Simulation summary

Task: estimate the r2SCAN+rVV10 result for a surface Ir atom (bonded to 9 Ir, and to Cl of the adsorbate; level with the adsorbate-free surface's top heavy atom; one of 4 alike) beside reacted BCl3 (split into BCl2 (on Ir) and Cl (on Ir)) on clean (111) surface of iridium (surface concentration Γ = 0.98 nm⁻²) (remark: other products may be lower).
Answer: shortest bond length Ir-Ir 2.63 Å, longest bond length Ir-Ir 2.80 Å and bond length Ir-Cl (to the adsorbate) 2.50 Å